Calculated properties

* α-GaN, Cd_Ga, charge -1, atom: N with 3 Ga at 1.89 to 1.90 Å and 1 Cd at 2.18 Å, 2.2 Å from the defect: HSE06 ΔSCF on r2SCAN geometries (remark: such values missed their lab check) core-level N 1s binding-energy shift (relative to the perfect crystal) -1.03 eV
* amorphous Al2O3 with 7.2 OH per nm², N atom (bonded to 2 C and Ta; one of 3 alike) of intact adsorbed Ta(NtBu)(NEt2)3, coverage 0.45 per nm²: PBEsol ΔSCF on r2SCAN+rVV10 geometries (remark: not checked against measurements; one small patch, and a learned potential made the glass; the surface is metastable, as it has a lower form; at best metastable, as a reacted form is lower) core-level N 1s binding-energy shift (relative to N bonded to 2 C and Ta in gaseous Ta(NtBu)(NEt2)3) -0.65 eV
* NH2/H-terminated AlN(10-10) (one NH2 on each top-layer Al, one H on each top-layer N), N atom (bonded to 2 C and Hf) of intact adsorbed Hf(NMe2)4, θ = 1.08 nm⁻²: r2SCAN ΔSCF on r2SCAN+rVV10 geometries (remark: not checked against measurements) core-level N 1s binding-energy shift (relative to N bonded to 2 C and Hf in gaseous Hf(NMe2)4) -1.74 eV, initial-state part of the N 1s shift (relative to N bonded to 2 C and Hf in gaseous Hf(NMe2)4) -0.91 eV, final-state (screening) part of the N 1s shift (relative to N bonded to 2 C and Hf in gaseous Hf(NMe2)4) -0.83 eV
* α-cristobalite SiO2(101) slab with single (Q3) silanols at a coverage of 4.9 nm⁻², N atom (in C7H14HfN3; bonded to 2 H, N and Hf) of the adsorbed product of the step O-Hf(C5H5)(NMe2)2* + N2H4 → O-Hf(C5H5)(NMe2)(NHNH2)* + HNMe2 (earlier: HfCp(NMe2)3 binds at O-H and loses NMe2 as HNMe2), θ = 0.61 nm⁻²: r2SCAN ΔSCF on r2SCAN+rVV10 geometries (remark: not checked against measurements; the product may have lower forms) core-level N 1s binding-energy shift (relative to N bonded to 2 H and N in gaseous N2H4) 0.80 eV, initial-state part of the N 1s shift (relative to N bonded to 2 H and N in gaseous N2H4) 2.41 eV, final-state (screening) part of the N 1s shift (relative to N bonded to 2 H and N in gaseous N2H4) -1.61 eV
* bare Ir(111), N atom (bonded to H and 2 C, and to Ir of the surface) of intact adsorbed HNEt2, coverage 0.98 per nm²: PBEsol ΔSCF on r2SCAN+rVV10 geometries (remark: not checked against measurements) core-level N 1s binding-energy shift (relative to N bonded to H and 2 C in gaseous HNEt2, after adding the adsorbate-free surface's work function) 0.81 eV
* Al2SiO5 on GaN(0001), N atom (bonded to 1 Ge at 1.81 Å and 3 Ga at 1.98 to 2.13 Å; bonded to the added Ge; 1.5 Å into the GaN from the interface at the Ga face (0001) of GaN) at a Ga dangling bond (backed by three N) with Ge in place of the Ga (charge +2; 1.3 Å into the GaN from the interface at the Ga face (0001) of GaN) in a stack: r2SCAN ΔSCF on HSE06 geometries (remark: atoms' shifts narrowly missed their lab check; one small model of the interface) core-level N 1s binding-energy shift (relative to the same atom without the defect) 1.98 eV
* adsorbate-free β-Ga2O3(010), N atom (bonded to 2 C and Si, and to Ga of the surface) of intact adsorbed SiMe3(NMe2), θ = 0.73 nm⁻²: PBEsol ΔSCF on r2SCAN+rVV10 geometries (remark: not checked against measurements; the surface is metastable, as it has a lower form) core-level N 1s binding-energy shift (relative to N bonded to 2 C and Si in gaseous SiMe3(NMe2)) 1.81 eV
* Ru(0001)-(2×2) with 0.25 ML of O in hcp sites, N atom (bonded to C and Mo, and to 2 Ru of the surface) of intact adsorbed Mo(NtBu)2(NMe2)2, θ = 0.57 nm⁻²: PBEsol ΔSCF on r2SCAN+rVV10 geometries (remark: not checked against measurements) core-level N 1s binding-energy shift (relative to N bonded to C and Mo in gaseous Mo(NtBu)2(NMe2)2, after adding the adsorbate-free surface's work function) 0.76 eV
* fully strained Al0.25Ga0.75N epilayer on GaN(0001), N atom (bonded to 3 Ga at 1.87 to 2.02 Å and 1 Al at 1.91 Å; 3.2 Å from the defect's centre; 1.0 Å into the Al0.25Ga0.75N from the interface at the Ga face (0001) of GaN) at an N vacancy (charge +3; 1.0 Å into the Al0.25Ga0.75N from the interface at the Ga face (0001) of GaN) in a stack: PBEsol ΔSCF on HSE06 geometries (remark: atoms' shifts narrowly missed their lab check; one small model of the interface; the alloy is an ordered stand-in) core-level N 1s binding-energy shift (relative to the same atom without the defect) 1.14 eV, initial-state part of the N 1s shift (relative to the same atom without the defect) 1.26 eV, final-state (screening) part of the N 1s shift (relative to the same atom without the defect) -0.12 eV
* (0001)-oriented β-Si3N4 with surface concentrations of 6.0 × 10¹⁴ NH2/cm² and 6.0 × 10¹⁴ NH/cm², N atom (in C7H14HfN3; bonded to 2 C and Hf; accepting an H bond from N) of the adsorbed product of the step N-Hf(C5H5)(NMe2)2* + N2H4 → N-Hf(C5H5)(NMe2)(NHNH2)* + HNMe2 (earlier: HfCp(NMe2)3 binds at N-H and loses NMe2 as HNMe2), θ = 0.67 nm⁻²: PBEsol ΔSCF on r2SCAN+rVV10 geometries (remark: not checked against measurements; the product may have lower forms) core-level N 1s binding-energy shift (relative to N bonded to 2 C and Hf in gaseous HfCp(NMe2)3, a mean over 3 such atoms) -1.25 eV
* clean amorphous InGaZnO4, N atom (bonded to 2 C and Ta; one of 3 alike) of intact adsorbed Ta(NMe2)5, θ = 0.86 nm⁻²: PBEsol ΔSCF on r2SCAN+rVV10 geometries (remark: not checked against measurements; one small patch, and a learned potential made the glass; partly dissociated, with a bond stretched by over 18%; at best metastable, as a reacted form is lower; a bond of the surface opens) core-level N 1s binding-energy shift (relative to N bonded to 2 C and Ta in gaseous Ta(NMe2)5, a mean over 5 such atoms) 0.58 eV
* amorphous HfO2 with 6.7 OH groups/nm², N atom (bonded to 2 C and Ta, and to Hf of the surface) of intact adsorbed Ta(NMe2)5, θ = 0.84 nm⁻²: HSE06 ΔSCF on r2SCAN+rVV10 geometries (remark: not checked against measurements; one small patch, and a learned potential made the glass; a bond of the surface opens) core-level N 1s binding-energy shift (relative to N bonded to 2 C and Ta in gaseous Ta(NMe2)5, a mean over 5 such atoms) -0.22 eV
* HfO2 on GaN(0001), N atom (bonded to 1 O at 1.48 Å and 3 Ga at 1.95 to 1.99 Å; 0.0 Å from the defect's centre; 0.9 Å into the GaN from the interface at the N face (000-1) of GaN) at an N dangling bond (backed by three Ga) (charge +1; 0.9 Å into the GaN from the interface at the N face (000-1) of GaN) in a stack: HSE06 ΔSCF (remark: atoms' shifts narrowly missed their lab check; one small model of the interface; the defect has rebonded away from its first site) core-level N 1s binding-energy shift (relative to the mean line inside the GaN without the defect) 1.70 eV
* bare NiSi(010), in the setting Pnma, whose b is the shortest axis, N atom (bonded to 2 C and Si) of intact adsorbed SiH2(NEt2)2, coverage 0.44 per nm²: r2SCAN ΔSCF on r2SCAN+rVV10 geometries (remark: not checked against measurements; the thin slab distorts; the surface is metastable, as it has a lower form) core-level N 1s binding-energy shift (relative to N bonded to 2 C and Si in gaseous SiH2(NEt2)2, after adding the adsorbate-free surface's work function) -0.12 eV, initial-state part of the N 1s shift (relative to N bonded to 2 C and Si in gaseous SiH2(NEt2)2, after adding the adsorbate-free surface's work function) 1.67 eV, final-state (screening) part of the N 1s shift (relative to N bonded to 2 C and Si in gaseous SiH2(NEt2)2, after adding the adsorbate-free surface's work function) -1.79 eV
* Si3N4 on polar-face Al0.25Ga0.75N, N atom (bonded to 3 Si at 1.70 to 1.78 Å; 1.8 Å from the defect's centre; 3.7 Å into the amorphous Si3N4 from the interface at the N face (000-1) of Al0.25Ga0.75N) at a Si dangling bond (backed by three N) (charge 0; spin moment 1 μB; 5.1 Å into the amorphous Si3N4 from the interface at the N face (000-1) of Al0.25Ga0.75N) in a stack: HSE06 ΔSCF (remark: atoms' shifts narrowly missed their lab check; one small model of the interface; the mean of any spin-split line) core-level N 1s binding-energy shift (relative to the same atom without the defect) -0.05 eV
* hydroxylated wurtzite ZnO(0001) (5.6 bridging OH/nm²), N atom (in C6H18HfN3; bonded to 2 C and Hf, and to Zn of the surface; one of 2 alike) of the adsorbed product of the step O-H* + Hf(NMe2)4 → O-Hf(NMe2)3* + HNMe2, θ = 0.92 nm⁻²: PBEsol ΔSCF on r2SCAN+rVV10 geometries (remark: not checked against measurements; the slab has an unscreened polarization field; the product may have lower forms) core-level N 1s binding-energy shift (relative to N bonded to 2 C and Hf in gaseous Hf(NMe2)4) -1.78 eV
* bare anatase TiO2(101), N atom (bonded to 2 N, and to Ti of the surface) of intact adsorbed benzotriazole, coverage 0.86 per nm²: r2SCAN ΔSCF on r2SCAN+rVV10 geometries (remark: not checked against measurements) core-level N 1s binding-energy shift (relative to N bonded to 2 N in gaseous benzotriazole) 0.04 eV, initial-state part of the N 1s shift (relative to N bonded to 2 N in gaseous benzotriazole) 1.41 eV, final-state (screening) part of the N 1s shift (relative to N bonded to 2 N in gaseous benzotriazole) -1.37 eV
* adsorbate-free cubic-phase TaN(100) with structural distortion, N atom (in C2H6N; bonded to 2 C, and to Ta of the surface) of reacted Sn(NMe2)4 (split into C6H18N3Sn (on Ta) and C2H6N (on Ta)), θ = 0.65 nm⁻²: r2SCAN ΔSCF on r2SCAN+rVV10 geometries (remark: not checked against measurements; the thin slab distorts; the surface is metastable, as it has a lower form; the slab is probably too thin, so it may be 0.4 eV off; other products may be lower) core-level N 1s binding-energy shift (relative to N bonded to 2 C and Sn in gaseous Sn(NMe2)4, after adding the adsorbate-free surface's work function) -1.83 eV, initial-state part of the N 1s shift (relative to N bonded to 2 C and Sn in gaseous Sn(NMe2)4, after adding the adsorbate-free surface's work function) 0.30 eV, final-state (screening) part of the N 1s shift (relative to N bonded to 2 C and Sn in gaseous Sn(NMe2)4, after adding the adsorbate-free surface's work function) -2.13 eV
* h-BN (P63/mmc, no. 194), B_N–C_N center, at the measured lattice, charge -1, atom: N with 3 B at 1.40 to 1.45 Å, 2.6 Å from the defect: HSE06 ΔSCF on r2SCAN geometries (remark: such values missed their lab check) core-level N 1s binding-energy shift (relative to the perfect crystal) -1.65 eV
* clean Cu2O(111), N atom (in C8H21N2Si; bonded to 2 C and Si, and to Cu of the surface) of reacted SiH2(NEt2)2 (split into C8H21N2Si (on Cu and O) and H (on Cu)), θ = 0.81 nm⁻²: r2SCAN ΔSCF on r2SCAN+rVV10 geometries (remark: not checked against measurements; another termination may be more stable; the surface is metastable, as it has a lower form; includes a rearrangement of the slab; other products may be lower) core-level N 1s binding-energy shift (relative to N bonded to 2 C and Si in gaseous SiH2(NEt2)2) 1.29 eV, initial-state part of the N 1s shift (relative to N bonded to 2 C and Si in gaseous SiH2(NEt2)2) 3.03 eV, final-state (screening) part of the N 1s shift (relative to N bonded to 2 C and Si in gaseous SiH2(NEt2)2) -1.74 eV
* clean GaAs(110), N atom (bonded to 2 C and Ti; one of 2 alike) of intact adsorbed Ti(NMe2)4, θ = 0.74 nm⁻²: r2SCAN ΔSCF on r2SCAN+rVV10 geometries (remark: not checked against measurements) core-level N 1s binding-energy shift (relative to N bonded to 2 C and Ti in gaseous Ti(NMe2)4) 0.46 eV, initial-state part of the N 1s shift (relative to N bonded to 2 C and Ti in gaseous Ti(NMe2)4) 2.00 eV, final-state (screening) part of the N 1s shift (relative to N bonded to 2 C and Ti in gaseous Ti(NMe2)4) -1.54 eV
* hydroxylated monoclinic ZrO2(-111) surface (4.5 bridging OH/nm²), N atom (in C4H12N2Zr; bonded to 2 C and Zr, and to Zr of the surface) of the adsorbed product of the step O-H* + O-Zr(NMe2)3* → (O)2Zr(NMe2)2* + HNMe2 (earlier: Zr(NMe2)4 binds at O-H and loses NMe2 as HNMe2), θ = 0.75 nm⁻²: r2SCAN ΔSCF on r2SCAN+rVV10 geometries (remark: not checked against measurements; the product may have lower forms) core-level N 1s binding-energy shift (relative to N bonded to 2 C and Zr in gaseous Zr(NMe2)4) -0.32 eV, initial-state part of the N 1s shift (relative to N bonded to 2 C and Zr in gaseous Zr(NMe2)4) 0.73 eV, final-state (screening) part of the N 1s shift (relative to N bonded to 2 C and Zr in gaseous Zr(NMe2)4) -1.05 eV
* zinc-blende GaP (F-43m), N on P's site next to a vacancy of Ga, charge -3, atom: N with 3 Ga at 1.91 Å, part of the defect: HSE06 ΔSCF on r2SCAN geometries (remark: such values missed their lab check; one k-point can split like atoms by about 0.3 eV) core-level N 1s binding-energy shift (relative to N on P's site at charge 0) -2.19 eV
* SiO2/Si3N4, N atom (bonded to 1 H at 1.01 Å and 2 Si at 1.71 to 1.75 Å; 5.1 Å from the defect's centre; 2.9 Å into the amorphous Si3N4 from the other interface) at an N vacancy (charge -1; 5.8 Å into the amorphous Si3N4 from the interface) in a stack: HSE06 ΔSCF (remark: atoms' shifts narrowly missed their lab check; one small model of the interface; a lower structure may be missing) core-level N 1s binding-energy shift (relative to the mean line inside the amorphous Si3N4 without the defect) 0.22 eV
* bare (0001)-oriented cobalt surface, N atom (bonded to H, C and N) of intact adsorbed 1,2,4-triazole, θ = 1.19 nm⁻²: PBEsol ΔSCF on r2SCAN+rVV10 geometries (remark: not checked against measurements) core-level N 1s binding-energy shift (relative to N bonded to H, C and N in gaseous triazole, after adding the adsorbate-free surface's work function) -1.50 eV
* clean TiN(100), N atom (in C3H10NSi; bonded to H and Si, and to Ti of the surface) of the adsorbed product of the step SiMe3(NHSiMe3) → SiMe3* + NHSiMe3*, θ = 0.86 nm⁻²: PBEsol ΔSCF on r2SCAN+rVV10 geometries (remark: not checked against measurements; the program warned about the relaxation's electronic state; the product may have lower forms; the hole is probably overscreened in this small cell) core-level N 1s binding-energy shift (relative to N bonded to H and 2 Si in gaseous SiMe3(NHSiMe3), after adding the adsorbate-free surface's work function) -3.00 eV
* pristine p(2×2)-reconstructed Ge(100) with buckled dimers, N atom (in C8H24N4Ta; bonded to 2 C and Ta; N-C 1.45 to 1.46 Å, N-Ta 1.97 Å) of reacted Ta(NMe2)5 (split into C8H24N4Ta (on Ge) and C2H6N (on Ge)), θ = 0.78 nm⁻²: HSE06 ΔSCF on r2SCAN+rVV10 geometries (remark: not checked against measurements; other products may be lower) core-level N 1s binding-energy shift (relative to N bonded to 2 C and Ta in gaseous Ta(NMe2)5, a mean over 5 such atoms) 0.69 eV
* bare (111)-oriented rhodium surface, N atom (in NH; bonded to H, and to 3 Rh of the surface) of the adsorbed product of the step NH2* → NH* + H* (earlier: NH2 is adsorbed alone), θ = 1.01 nm⁻²: PBEsol ΔSCF on r2SCAN+rVV10 geometries (remark: not checked against measurements; the product may have lower forms) core-level N 1s binding-energy shift (relative to N bonded to 3 H in gaseous NH3, after adding the adsorbate-free surface's work function) -2.37 eV
* bare (110)-oriented tungsten surface, N atom (in H3N2; bonded to 2 H and N, and to W of the surface) of the adsorbed product of the step N2H4 → NHNH2* + H* (N2H4 dissociates at a bond to H), θ = 0.88 nm⁻²: r2SCAN ΔSCF on r2SCAN+rVV10 geometries (remark: not checked against measurements; the product may have lower forms) core-level N 1s binding-energy shift (relative to N bonded to 2 H and N in gaseous N2H4, after adding the adsorbate-free surface's work function) -0.42 eV, initial-state part of the N 1s shift (relative to N bonded to 2 H and N in gaseous N2H4, after adding the adsorbate-free surface's work function) 3.24 eV, final-state (screening) part of the N 1s shift (relative to N bonded to 2 H and N in gaseous N2H4, after adding the adsorbate-free surface's work function) -3.66 eV
* hydroxylated bixbyite In2O3(111) surface with 3.4 bridging OH groups per nm², N atom (in C9H17N2Zr; bonded to 2 C and Zr, and to In of the surface) of the adsorbed product of the step O-H* + ZrCp(NMe2)3 → O-Zr(C5H5)(NMe2)2* + HNMe2, θ = 0.56 nm⁻²: PBEsol ΔSCF on r2SCAN+rVV10 geometries (remark: not checked against measurements; the product may have lower forms) core-level N 1s binding-energy shift (relative to N bonded to 2 C and Zr in gaseous ZrCp(NMe2)3, a mean over 3 such atoms) -0.13 eV
* Si(100)-(2×1) slab with one OH at the same end of every dimer in a row and one H at the opposite end, N atom (in a molecule with no bond to the surface; bonded to 3 C; accepting an H bond from O) of intact adsorbed NEt3, θ = 0.85 nm⁻²: PBEsol ΔSCF on r2SCAN+rVV10 geometries (remark: not checked against measurements; the surface is metastable, as it has a lower form) core-level N 1s binding-energy shift (relative to N bonded to 3 C in gaseous NEt3) -0.09 eV
* amorphous Ta2O5 with 4.7 OH groups/nm², N atom (in C4H12HfN2; bonded to 2 C and Hf; one of 2 alike) of the adsorbed product of the step O-H* + O-Hf(NMe2)3* → (O)2Hf(NMe2)2* + HNMe2 (earlier: Hf(NMe2)4 binds at O-H and loses NMe2 as HNMe2), θ = 0.79 nm⁻²: PBEsol ΔSCF on r2SCAN+rVV10 geometries (remark: not checked against measurements; one small patch, and a learned potential made the glass; the surface is metastable, as it has a lower form; the product may have lower forms) core-level N 1s binding-energy shift (relative to N bonded to 2 C and Hf in gaseous Hf(NMe2)4) -0.39 eV